{"formula": "GaAgP2Se6", "sg": "No. 163", "case": "Sb-for-Se substitution", "xc": "r²SCAN+rVV10 with HSE06 band edges", "transition level above valence band (+1/0) [eV]": 0.39, "transition level below conduction band (+1/0) [eV]": 0.97, "transition level above valence band (0/-1) [eV]": 1.06, "transition level below conduction band (0/-1) [eV]": 0.30}
{"formula": "Si", "case": "defect pair of Se at a substitutional site and Au at a substitutional site", "xc": "DFT-r2SCAN", "transition level above valence band (+2/+1) [eV]": -0.11, "transition level above valence band (+1/0) [eV]": 0.34, "transition level above valence band (0/-1) [eV]": 0.76}
{"formula": "Lu2O4", "sg": "No. 12", "case": "C-for-O substitution, site 4i at 0.4 0 0.55", "xc": "r²SCAN with HSE06 band edges", "transition level above valence band (+2/-1) [eV]": 1.45, "transition level below conduction band (+2/-1) [eV]": 4.47, "transition level above valence band (-1/-2) [eV]": 3.18, "transition level below conduction band (-1/-2) [eV]": 2.75}
{"formula": "Cu2CdSiSe4", "sg": "Pmn21", "case": "Mg on Cu's site", "xc": "r²SCAN with HSE06 band edges", "remark": "further charges may be stable", "transition level above valence band (+1/0) [eV]": 1.55, "transition level below conduction band (+1/0) [eV]": 0.02}
{"formula": "ZnO", "case": "defect pair of a N-for-O substitution and a Li-for-Zn substitution", "xc": "DFT-HSE06", "remark": "at or just beyond a band edge in HSE06", "transition level above valence band (-1/-2) [eV]": 2.82, "transition level below conduction band (-1/-2) [eV]": -0.29}
{"formula": "InAs", "case": "C-for-As substitution", "xc": "r²SCAN+rVV10 with HSE06 band edges", "transition level above valence band (0/-1) [eV]": 0.02, "transition level below conduction band (0/-1) [eV]": 0.40}
{"formula": "K-phase YSiO2N", "sg": "No. 15", "case": "O vacancy, site 8f at 0.14 0.15 0.2", "xc": "DFT-HSE06", "remark": "By its imaginary polar vibration the perfect crystal would distort at 0 K, and these numbers are for the undistorted form", "transition level above valence band (+2/+1) [eV]": 2.62, "transition level below conduction band (+2/+1) [eV]": 3.15, "transition level above valence band (+1/0) [eV]": 2.76, "transition level below conduction band (+1/0) [eV]": 3.01}
{"formula": "TiAs2O7", "sg": "No. 15", "case": "O self-interstitial", "xc": "DFT-HSE06", "transition level above valence band (+2/+1) [eV]": 1.16, "transition level below conduction band (+2/+1) [eV]": 3.42, "transition level above valence band (+1/0) [eV]": 2.24, "transition level below conduction band (+1/0) [eV]": 2.34, "transition level above valence band (0/-2) [eV]": 2.73, "transition level below conduction band (0/-2) [eV]": 1.85}
{"formula": "ordered Hf0.75Zr0.25O2", "sg": "No. 2", "case": "Hf self-interstitial", "xc": "DFT-HSE06", "transition level above valence band (+4/+3) [eV]": 3.33, "transition level below conduction band (+4/+3) [eV]": 2.18, "transition level above valence band (+3/+2) [eV]": 3.93, "transition level below conduction band (+3/+2) [eV]": 1.58, "transition level above valence band (+2/+1) [eV]": 4.26, "transition level below conduction band (+2/+1) [eV]": 1.26}
{"formula": "ZnGaInO4", "sg": "No. 10", "case": "defect pair of an interstitial F atom and a N-for-O substitution, an ordered alloy", "xc": "DFT-HSE06", "remark": "N_O–F_i(+2) can rearrange into a lower defect; N_O–F_i(+1) can rearrange into a lower defect; the host may rearrange around N_O–F_i(+1); N_O–F_i can rearrange into a lower defect", "transition level above valence band (+2/+1) [eV]": 0.04, "transition level below conduction band (+2/+1) [eV]": 2.94}
{"formula": "ordered Sn0.25Ge0.75O2", "sg": "No. 71", "case": "O self-interstitial", "xc": "DFT-HSE06", "transition level above valence band (+1/0) [eV]": 0.81, "transition level below conduction band (+1/0) [eV]": 2.49}
{"formula": "cinnabar HgTe", "case": "Te-on-Hg antisite defect", "xc": "DFT-HSE06", "transition level above valence band (0/-2) [eV]": 0.73, "transition level below conduction band (0/-2) [eV]": 0.22}
{"formula": "ordered MgBr0.5Cl1.5", "sg": "No. 166", "case": "Cl self-interstitial", "xc": "DFT-HSE06", "transition level above valence band (+1/0) [eV]": 2.06, "transition level below conduction band (+1/0) [eV]": 4.46, "transition level above valence band (0/-1) [eV]": 2.46, "transition level below conduction band (0/-1) [eV]": 4.06}
{"formula": "ZrCuKS3", "sg": "No. 63", "case": "Zr-on-Cu antisite defect", "xc": "DFT-HSE06", "remark": "further charges may be stable", "transition level above valence band (+3/+2) [eV]": 1.00, "transition level below conduction band (+3/+2) [eV]": 0.49, "transition level above valence band (+2/+1) [eV]": 1.17, "transition level below conduction band (+2/+1) [eV]": 0.31}
{"formula": "Ba2In2O5", "sg": "Ima2", "case": "In on Ba's site", "xc": "r²SCAN with HSE06 band edges", "transition level above valence band (+1/0) [eV]": 2.17, "transition level below conduction band (+1/0) [eV]": 0.02}
{"formula": "Ba5SrO6", "sg": "C2/m", "case": "Ni on Sr's site", "xc": "DFT-HSE06", "transition level above valence band (+1/0) [eV]": 0.43, "transition level below conduction band (+1/0) [eV]": 3.05, "transition level above valence band (0/-1) [eV]": 2.45, "transition level below conduction band (0/-1) [eV]": 1.03}
{"formula": "CuPt-ordered Ga0.5Al0.5As", "case": "C-for-As substitution, site 3a at 0 0 0.12", "xc": "r²SCAN with HSE06 band edges", "transition level above valence band (0/-1) [eV]": 0.04, "transition level below conduction band (0/-1) [eV]": 1.67}
{"formula": "CaSiB2O6", "sg": "No. 148", "case": "N-for-O substitution", "xc": "DFT-HSE06", "transition level above valence band (+1/0) [eV]": 1.28, "transition level below conduction band (+1/0) [eV]": 6.57, "transition level above valence band (0/-1) [eV]": 3.48, "transition level below conduction band (0/-1) [eV]": 4.37}
{"formula": "Zn3BeSe4", "sg": "I-42m", "case": "Al on Zn's site, site 4d at 0 0.5 0.25", "xc": "r²SCAN with HSE06 band edges", "remark": "further charges may be stable", "transition level above valence band (+1/-1) [eV]": 2.92, "transition level below conduction band (+1/-1) [eV]": 0.06}
{"formula": "CuDy3GeSe7", "sg": "No. 173", "case": "F-for-Se substitution, site 6c at 0.11 0.26 0.45", "xc": "DFT-HSE06", "remark": "4f levels left out", "transition level above valence band (+1/-1) [eV]": 1.72, "transition level below conduction band (+1/-1) [eV]": 0.31}
{"formula": "DyPtSb", "sg": "F-43m", "case": "Te on Sb's site", "xc": "r²SCAN with HSE06 band edges", "remark": "4f levels left out", "transition level above valence band (+1/0) [eV]": 0.77, "transition level below conduction band (+1/0) [eV]": 0.00}
{"formula": "TaLi7O6", "sg": "No. 146", "case": "Ta-on-Li antisite defect, site 3a at 0 0 0", "xc": "DD-RSH-CAM", "transition level above valence band (+4/+3) [eV]": 4.40, "transition level below conduction band (+4/+3) [eV]": 3.78, "transition level above valence band (+3/+2) [eV]": 5.24, "transition level below conduction band (+3/+2) [eV]": 2.94, "transition level above valence band (+2/+1) [eV]": 5.45, "transition level below conduction band (+2/+1) [eV]": 2.73}
{"formula": "SnMgCu2Te4", "sg": "No. 82", "case": "Cu-on-Mg antisite defect", "xc": "r²SCAN+rVV10 with HSE06 band edges", "transition level above valence band (0/-1) [eV]": 0.05, "transition level below conduction band (0/-1) [eV]": 0.66}
{"formula": "monoclinic MgBa2Si2O7", "case": "Al-for-Mg substitution", "xc": "r²SCAN with HSE06 band edges", "transition level above valence band (+1/0) [eV]": 5.70, "transition level below conduction band (+1/0) [eV]": 0.55}
{"formula": "La2S3", "sg": "No. 62", "case": "S vacancy, site 4c at 0.37 0.25 0.57", "xc": "DFT-HSE06", "remark": "further charges may be stable", "transition level above valence band (+2/+1) [eV]": 1.65, "transition level below conduction band (+2/+1) [eV]": 0.08, "transition level above valence band (+1/0) [eV]": 1.71, "transition level below conduction band (+1/0) [eV]": 0.02}
{"formula": "3R-InSe", "case": "I-for-Se substitution, site 3a at 0 0 0.28", "xc": "DFT-HSE06", "transition level above valence band (+1/0) [eV]": 1.13, "transition level below conduction band (+1/0) [eV]": 0.02}
{"formula": "NbTa3Li4O12", "sg": "No. 146", "case": "O vacancy, site 9b at 0.05 0.34 0.61", "xc": "r²SCAN with HSE06 band edges", "remark": "further charges may be stable", "transition level above valence band (+2/+1) [eV]": 4.04, "transition level below conduction band (+2/+1) [eV]": 1.14, "transition level above valence band (+1/0) [eV]": 4.42, "transition level below conduction band (+1/0) [eV]": 0.76}
{"formula": "α-Al2O3", "case": "defect pair of a Zr-for-Al substitution and a Zn-for-Al substitution", "xc": "PBE0", "remark": "Zn_Al–Zr_Al(-3) has rearranged away from the named sites; some electrons of Zn_Al–Zr_Al(-3) may be the host's own", "transition level above valence band (-1/-3) [eV]": 8.28}
{"formula": "ZnLa2BaS5", "sg": "No. 140", "case": "Li-for-Zn substitution", "xc": "DFT-HSE06", "transition level above valence band (+1/-1) [eV]": 0.28, "transition level below conduction band (+1/-1) [eV]": 2.05}
{"formula": "HfZrO4", "sg": "Pc", "case": "Si on Hf's site next to W on Hf's site, an ordered alloy", "xc": "DFT-HSE06", "remark": "some electrons of Si_Hf–W_Hf(-3) may be the host's own", "transition level above valence band (-1/-3) [eV]": 5.04, "transition level below conduction band (-1/-3) [eV]": 0.55}
{"formula": "Ta6Sr3Si4O26", "sg": "No. 189", "case": "Ta-on-Si antisite defect", "xc": "DFT-HSE06", "remark": "further charges may be stable", "transition level above valence band (+1/0) [eV]": 4.71, "transition level below conduction band (+1/0) [eV]": 0.00}
{"formula": "GaAs", "case": "defect pair of a Se-for-As substitution and an As-on-Ga antisite defect", "xc": "DFT-HSE06", "remark": "at or just beyond a band edge in HSE06", "transition level above valence band (+1/-1) [eV]": 1.41, "transition level below conduction band (+1/-1) [eV]": -0.06}